{"compound": "scheelite-type EuVO4(001) surface", "system": "5.7 Å thick", "method": "DFT-PBEsol", "E_vac − EF [eV]": 6.81}
{"compound": "MgZn3W4O16", "space_group": "P2", "system": "Se atom occupying an O lattice site (site 8 of 8), 1 out of 32", "method": "hybrid DFT (HSE06)", "theoretical max. energy gap near EF [eV]": 2.676, "theoretical electronic gap between occupied and empty levels [eV]": 2.676}